## O(2×1)/Mo(110) with threefold-hollow adsorption at θ_O = 0.5, surface Mo atom (bonded to O and 10 Mo, and to O and C of the adsorbate; 1.2 Å below the adsorbate-free surface's top heavy atom; one of 2 alike) beside intact adsorbed tricarbonyl(1,3-cyclohexadiene)ruthenium, adsorbed at an areal density of 0.89/nm²
r2SCAN+rVV10 results
remark: at best metastable, as a reacted form is lower
d(Mo–O): 2.07 Å
shortest Mo–Mo bond: 2.63 Å
longest Mo-Mo bond distance: 3.25 Å
Mo–O bond length to the adsorbate: 2.16 Å
Mo–C bond length to the adsorbate: 2.25 Å